| compound | symmetry | functional | mean interatomic distance between barium and its 7 nearest neighbouring atoms [Å] |
|---|---|---|---|
| BaSrSi<sub>3</sub> | Amm2, No. 38 | r2SCAN | 3.394 |
| BaHBr<sub>2</sub> | Pm, No. 6 | r2SCAN | 3.250 |
| BaSrCu2O4 | P-1 | PBEsol | 2.703 |
| BaSr<sub>7</sub>Pd<sub>2</sub>Au<sub>6</sub> | Fmm2, No. 42 | r2SCAN | 3.349 |